Calculated properties

| Formula | Case | Method | Remark | Result |
|---|---|---|---|---|
| amorphous SiO2 with 4.1 OH/nm² | reaction O-H* + Si(nBu)(OH)3 → O-Si(nBu)(OH)2* + H2O (Si(nBu)(OH)3 = butyltrihydroxysilane), cell footprint 1.45 nm² | ωB97M-V//r2SCAN+rVV10 | r2SCAN+rVV10 missed its lab check on barriers; one patch of a glass that a learned potential made; the slab has a lower form | activation energy from the adsorbed state 1.30 eV; TS energy relative to separated reactants -0.07 eV |
| silicon (100)-(2×1) with a single fluorine on each dimer atom | etch step (*Si)2SiF2 → the surface without it + SiF2(g) (SiF2 leaving; once the site has reacted with 1 F2), simulation cell with a 1.18 nm² cross-section parallel to the surface | rev-vdW-DF2//r2SCAN+rVV10 | r2SCAN+rVV10 missed its lab check on barriers; the saddle may be that of another motion | forward activation energy 2.37 eV; reverse barrier height referenced to the adsorbed products 0.14 eV; overall energy barrier, desorption included (largest energy rise from any state to any later state) 2.65 eV |